TaW2S4Se2, Sb substituting for Ta in a sheet, 1 in 5 by HSE06 (remark: doubtful) -> vacuum work function 5.34 eV
NiTiGe half-Heusler(110), 5.9 Å thick film by r²SCAN -> mean nearest-neighbour (NN) spacing 2.371 Å, film thickness measured between the outermost atomic centers 3.937 Å, shortest interatomic contact 2.356 Å
BeZnTe2 (Cm), (010) surface, 8.2 Å film by GGA-PBEsol -> electron affinity χ 3.42 eV
lanthanum lutetium oxide La<sub>3</sub>LuO<sub>6</sub> (No. 6), N atom occupying an O lattice site (N<sub>O</sub>) (site 1 of 6), 1/18 substitution by r²SCAN -> calculated energy gap between occupied and unoccupied states 1.243 eV
beryllium phosphide BeP<sub>2</sub> (No. 15), Co atom occupying a P lattice site (Co<sub>P</sub>) (site 1 of 5), 1/48 substitution by LDA (remark: doubtful: it includes the strain energy of another functional's geometry) -> substitution energy 2.44 eV
Ba2Mg6Sn3 (P-62m) by GGA-PBEsol -> heat of formation -0.39 eV atom⁻¹
HfCl<sub>2</sub>Br<sub>2</sub> (No. 13) by HSE06+D3(BJ) -> calculated band gap 4.45 eV
terbium iridium silicide TbIrSi<sub>3</sub> (No. 107), Bi atom occupying a Si lattice site (Bi<sub>Si</sub>) (5-fold site), 1/15 substitution by GGA-PBEsol -> electronic DOS in a window of about ±0.4 eV centered on the Fermi energy 1.463 states/eV per atom, spin polarization P close to the Fermi level -79.52 %, total magnetic moment per cell 28.67 μ_B, largest atomic spin magnetic moment 5.786 μ_B
ordered Cd<sub>0.5</sub>Hg<sub>0.25</sub>Zn<sub>0.25</sub>S (No. 6) by r²SCAN -> heat of formation -0.70 eV atom⁻¹
AlGaNAs (No. 8), neutral Al-on-Ga antisite defect (Al<sub>Ga</sub>) (next to 3 N), periodic cell with 36 atoms by HSE06 -> electronic DOS in a window of about ±0.4 eV centered on the Fermi energy 0.035 states/eV per atom
MoGe<sub>5</sub>N<sub>8</sub> (No. 51), close dopant pair by HISS -> calculated energy gap between occupied and unoccupied states 0.000 eV
LiCaUF8 (I-4), neutral He interstitial defect, periodic cell with 33 atoms by HSE06 -> calculated energy gap between occupied and unoccupied states 3.439 eV, total magnetic moment per cell 3 μ_B, largest atomic spin magnetic moment 0.863 μ_B
alpha-VSr<sub>2</sub>O<sub>4</sub>(001) (No. 139), 12.6 Å thick film by GGA-PBEsol -> surface energy γ 0.68 J m⁻²
ordered Li<sub>2</sub>SiSe<sub>2.5</sub>S<sub>0.5</sub> (No. 8) by LDA -> CBM effective mass 0.50 m_0
stannite SnHgCu<sub>2</sub>Te<sub>4</sub>, Mo atom occupying a Cu lattice site (Mo<sub>Cu</sub>), 1/8 substitution by r²SCAN -> lattice parameter along the a axis 6.279 Å, unit-cell parameter c 12.52 Å, average bond length at the dopant site (4 nearest neighbors) 2.613 Å, change in cell volume per atom 1.852 %
MgNiIn (Pnma), (010) surface, 8.6 Å film by GGA-PBEsol -> electronic DOS in a window of about ±0.2 eV centered on the Fermi energy 0.536 states/eV per atom
barium gold selenide Ba<sub>2</sub>AuSe (No. 63) by PET-OMAD-S (machine-learned potential) -> min. optical phonon freq. at Γ (imag. as negative) 22.41 cm^-1
MnAuCu6 (P-6m2), neutral Cu vacancy (site 1 of 2), 24-atom cell by r²SCAN (remark: not the ground state) -> electronic DOS in a window of about ±0.4 eV centered on the Fermi energy 0.361 states/eV per atom, spin polarization P close to the Fermi level -12.84 %, total magnetic moment per cell 12.78 μ_B, largest atomic spin magnetic moment 4.177 μ_B
V<sub>2</sub>MoCr intermetallic (No. 225) by r²SCAN -> electronic DOS in a window of about ±0.2 eV centered on the Fermi energy 0.845 states/eV per atom, ⟨v<sub>F</sub>⟩ 5.135 10⁵ m/s
hafnium niobium titanium carbide HfNbTi<sub>3</sub>C<sub>5</sub> (No. 107), neutral C vacancy (V<sub>C</sub>) (next to 6 Ti), periodic cell with 50 atoms by HSE06 -> electronic DOS in a window of about ±0.4 eV centered on the Fermi energy 0.177 states/eV per atom
strontium molybdenum fluoride SrMoF<sub>6</sub> (No. 87), (110) surface plane, 4.3 Å thick film by GGA-PBEsol -> vacuum work function 4.26 eV
MgSiO3 post-perovskite (Cmcm), Ge substituting for Mg, 1 in 6 by HSE06 -> substitution energy 5.40 eV
rubidium tin indium chloride RbSnInCl<sub>6</sub> (No. 149) by r2SCAN+D3(BJ)+SOC -> CBM effective mass 1.16 m_0
yttrium zirconium nitride YZrN<sub>2</sub> (No. 123) by HSEsol -> electronic DOS in a window of about ±0.4 eV centered on the Fermi energy 0.203 states/eV per atom